DFT results

one adsorbed Pt atom on a (110)-oriented W substrate compressed by 3% along both in-plane directions by r2SCAN+rVV10 → distance to the nearest W atom (at its lowest site) 2.52 Å, height above the clean surface's outermost atom (at its lowest site) 1.96 Å, Bader charge (at its lowest site) -0.76 e, magnitude of its Hirshfeld spin moment (at its lowest site) 0.00 μB